Calculated properties

CH3CH(CH3)NCHCHNC(CH)CH3 on Al/Co-terminated CoAl(110)
functional: rev-vdW-DF2
total net Bader charge summed over the adsorbate atoms: -1.96 e
change in work function due to adsorption of one adsorbate per 1.6 nm²: -0.74 eV
wavenumber of the stiffest harmonic adsorbate mode: 3032 1/cm

adsorbed NF3 on a bare α-Al2O3 (0001) surface, adsorbed without dissociation, 0.73/nm²
functional: r2SCAN+rVV10
remark: at best metastable, as a reacted form is lower in r2SCAN+rVV10
q_ads (Bader, net): -0.01 e
change in vacuum level on adsorption: -0.30 eV

tailed-C7 adsorbed on Ru(0001), tailed-C7: a ring of six bare carbon atoms with a seventh on it
functional: rev-vdW-DF2
total net Bader charge summed over the adsorbate atoms: -1.74 e
change in work function due to adsorption of one adsorbate per 1.02 nm²: 0.04 eV
wavenumber of the stiffest harmonic adsorbate mode: 1253 1/cm

RuO4 adsorbate on a bare m-ZrO2(-111) slab, adsorbed without dissociation, 0.75/nm²
functional: r2SCAN+rVV10
q_ads (Bader, net): -0.23 e
change in vacuum level on adsorption: -0.01 eV

Ni(tmeda)(CH3)Cl adsorbed on Ni(111), tmeda: tetramethylethylenediamine
functional: rev-vdW-DF2
total net Bader charge summed over the adsorbate atoms: -0.14 e
change in work function due to adsorption of one adsorbate per 1.32 nm²: -1.83 eV
wavenumber of the stiffest harmonic adsorbate mode: 3057 1/cm

Si(OEt)4 adsorbed on Si(110), with one H on each top Si atom, adsorbed without dissociation, 0.80/nm²
functional: r2SCAN+rVV10
q_ads (Bader, net): -0.03 e
change in vacuum level on adsorption: -0.19 eV

TiF2 adsorbed on Si-terminated C54-TiSi2(111) precovered with 8.8 Si per nm², 1.36 nm² cell
functional: rev-vdW-DF2
total net Bader charge summed over the adsorbate atoms: 0.51 e
change in work function due to adsorption: 0.23 eV
wavenumber of the stiffest harmonic adsorbate mode: 698 1/cm

Zr(NMe2)4 adsorbed on hydroxylated wurtzite ZnO(10-10), with 3.0 terminal OH, 3.0 bridging OH and 3.0 H2O per nm², adsorbed without dissociation, 0.75/nm²
functional: r2SCAN+rVV10
remark: the gap nearly closes, so it's sensitive to the cell and method; at best metastable, as a reacted form is lower in r2SCAN+rVV10; a bond of the surface opens
q_ads (Bader, net): 0.06 e
change in vacuum level on adsorption: 0.38 eV

Si(nPr)Cl3 adsorbed on β-Si3N4(0001) with 6.0 NH2 and 6.0 NH per nm², adsorbed without dissociation, 0.67/nm²
functional: r2SCAN+rVV10
q_ads (Bader, net): -0.01 e
change in vacuum level on adsorption: 0.20 eV

CH2NH2 on the (111) surface of iridium
functional: rev-vdW-DF2
total net Bader charge summed over the adsorbate atoms: 0.06 e
change in work function due to adsorption of one adsorbate per 1.03 nm²: -1.03 eV
wavenumber of the stiffest harmonic adsorbate mode: 3415 1/cm

Al(C2H5)2 on Al-terminated θ-CuAl2(001)
functional: rev-vdW-DF2
total net Bader charge summed over the adsorbate atoms: 0.04 e
change in work function due to adsorption of one adsorbate per 1.46 nm²: -0.19 eV
wavenumber of the stiffest harmonic adsorbate mode: 2993 1/cm

Al(MeCp)I adsorbed on Al/Sc-terminated Al3Sc(111)
functional: rev-vdW-DF2
remark: an adsorbate has partly split
total net Bader charge summed over the adsorbate atoms: -0.59 e
change in work function due to adsorption of one adsorbate per 1.16 nm²: -0.61 eV
wavenumber of the stiffest harmonic adsorbate mode: 3149 1/cm

XeF2 adsorbate on a bare m-HfO2(-111) slab, adsorbed without dissociation, 0.76/nm²
functional: r2SCAN+rVV10
remark: at best metastable, as a reacted form is lower in r2SCAN+rVV10
q_ads (Bader, net): 0.00 e
change in vacuum level on adsorption: -0.41 eV

Ni(cyclo[CCHCHCHCH]) adsorbed on Al/Ni-terminated NiAl(110)
functional: rev-vdW-DF2
total net Bader charge summed over the adsorbate atoms: -1.29 e
change in work function due to adsorption of one adsorbate per 0.94 nm²: -0.46 eV
wavenumber of the stiffest harmonic adsorbate mode: 3142 1/cm

AlCl3 on the (101) surface of α-cristobalite SiO2 carrying 4.9 NH2 groups per nm², adsorbed without dissociation, 0.61/nm²
functional: r2SCAN+rVV10
remark: the surface is metastable, as it has a lower form
q_ads (Bader, net): -0.04 e
change in vacuum level on adsorption: 1.32 eV

atomic O on CH2CHCH2-precovered Rh(111) (2.0 CH2CHCH2/nm²), simulation cell of 1.01 nm² in the surface plane
functional: rev-vdW-DF2
total net Bader charge summed over the adsorbate atoms: -0.76 e
change in work function due to adsorption: 0.10 eV
wavenumber of the stiffest harmonic adsorbate mode: 485 1/cm

Ti(N(CH3)2)2(NH3) adsorbed on N/Ti-terminated TiN(100)
functional: rev-vdW-DF2
total net Bader charge summed over the adsorbate atoms: 0.03 e
change in work function due to adsorption of one adsorbate per 1.07 nm²: -0.89 eV
wavenumber of the stiffest harmonic adsorbate mode: 3456 1/cm

atomic N adsorbed on fluorinated bixbyite Y2O3(111), with 3.1 bridging F per nm², 0.52/nm² coverage
functional: r2SCAN+rVV10
remark: a bond of the surface opens
q_ads (Bader, net): -0.71 e
change in vacuum level on adsorption: 0.12 eV
adsorbate spin magnetic moment from Hirshfeld partitioning (absolute value): 0.54 Bohr magnetons

SiHOC(CH3)(CHC(CH3)(O)) surface species on Co/Si-terminated CoSi(100)
functional: rev-vdW-DF2
total net Bader charge summed over the adsorbate atoms: -0.61 e
change in work function due to adsorption of one adsorbate per 1.17 nm²: -0.51 eV
wavenumber of the stiffest harmonic adsorbate mode: 3068 1/cm

SiMe4 adsorbed on bare anatase TiO2(101), adsorbed without dissociation, 0.86/nm²
functional: r2SCAN+rVV10
q_ads (Bader, net): 0.03 e
change in vacuum level on adsorption: -0.37 eV

SiClF on the Si-terminated (10-12) surface of NbSi2
functional: rev-vdW-DF2
total net Bader charge summed over the adsorbate atoms: -0.18 e
change in work function due to adsorption of one adsorbate per 1.53 nm²: 0.13 eV
wavenumber of the stiffest harmonic adsorbate mode: 823 1/cm

SiH3 adsorbed on Mo(110) precovered with 10.7 F per nm², 1.12 nm² cell
functional: rev-vdW-DF2
remark: the layer rearranges into a higher form than its reference, and a lower one may exist; an adsorbed state may be short-lived; the layer has a lower arrangement that the search missed
total net Bader charge summed over the adsorbate atoms: -0.37 e
change in work function due to adsorption: 0.12 eV
wavenumber of the stiffest harmonic adsorbate mode: 2172 1/cm

atomic N adsorbed on bare α-MoO3(010), coverage 0.77 per nm²
functional: r2SCAN+rVV10
remark: at best metastable, as a reacted form is lower in r2SCAN+rVV10; a bond of the surface opens
q_ads (Bader, net): -0.02 e
change in vacuum level on adsorption: -0.03 eV
adsorbate spin magnetic moment from Hirshfeld partitioning (absolute value): 0.47 Bohr magnetons

cyclo[C(CH3)(Si)CHCHCHCH] on the Si termination of PtSi(011) (axis setting b < a < c)
functional: rev-vdW-DF2
total net Bader charge summed over the adsorbate atoms: -0.56 e
change in work function due to adsorption of one adsorbate per 1.58 nm²: -0.56 eV
wavenumber of the stiffest harmonic adsorbate mode: 3107 1/cm

Al(CH3CH(CH2)CH3)2 adsorbed on Al-terminated γ-TiAl(110)
functional: rev-vdW-DF2
remark: some starts fell apart, so it may be short-lived
total net Bader charge summed over the adsorbate atoms: -0.51 e
change in work function due to adsorption of one adsorbate per 1.37 nm²: -0.28 eV
wavenumber of the stiffest harmonic adsorbate mode: 2999 1/cm

BuNH2 adsorbed on bare Cu(111), adsorbed without dissociation, 1.14/nm²
functional: r2SCAN+rVV10
q_ads (Bader, net): 0.06 e
adsorbate-induced work function change: -1.27 eV

SrO-terminated tetragonal SrTiO3(001), hydroxylated with 3.3 two-Sr-bridging OH and 3.3 lattice OH per nm², with SiH4 adsorbed, adsorbed without dissociation, 0.83/nm²
functional: r2SCAN+rVV10
remark: the real surface's reconstruction is left out; the surface is metastable, as it has a lower form
q_ads (Bader, net): 0.03 e
change in vacuum level on adsorption: 0.88 eV

OH adsorbed on hydroxylated bixbyite In2O3(111), with 3.4 bridging OH per nm², coverage 0.56 per nm², intact
functional: r2SCAN+rVV10
remark: a bond of the surface opens
q_ads (Bader, net): -0.67 e
change in vacuum level on adsorption: 0.16 eV
adsorbate spin magnetic moment from Hirshfeld partitioning (absolute value): 0.01 Bohr magnetons

Ta(NH2)(HI)I2(ads) on nitrogen-terminated ε-TaN(10-11)
functional: rev-vdW-DF2
remark: some starts fell apart, so it may be short-lived
total net Bader charge summed over the adsorbate atoms: -0.41 e
change in work function due to adsorption of one adsorbate per 1.12 nm²: -0.30 eV
wavenumber of the stiffest harmonic adsorbate mode: 3405 1/cm

MgCp2 adsorbed on bare RuAl(110), adsorbed without dissociation, 1.00/nm²
functional: r2SCAN+rVV10
remark: partly dissociated, with a bond stretched by over 18%; at best metastable, as a reacted form is lower in r2SCAN+rVV10
q_ads (Bader, net): 0.23 e
adsorbate-induced work function change: -1.03 eV

tricarbonyl(1,3-cyclohexadiene)ruthenium adsorbed on Co(0001), with a full layer of H in fcc hollows, adsorbed without dissociation, 1.19/nm²
functional: r2SCAN+rVV10
q_ads (Bader, net): -0.02 e
adsorbate-induced work function change: -0.04 eV
adsorbate spin magnetic moment from Hirshfeld partitioning (absolute value): 0.00 Bohr magnetons

Co(CH3N(CH2)CH2CH2N(CH3)CH3) adsorbate on CoSi2(111) with Si termination
functional: rev-vdW-DF2
total net Bader charge summed over the adsorbate atoms: 0.09 e
change in work function due to adsorption of one adsorbate per 1.12 nm²: -1.95 eV
wavenumber of the stiffest harmonic adsorbate mode: 3081 1/cm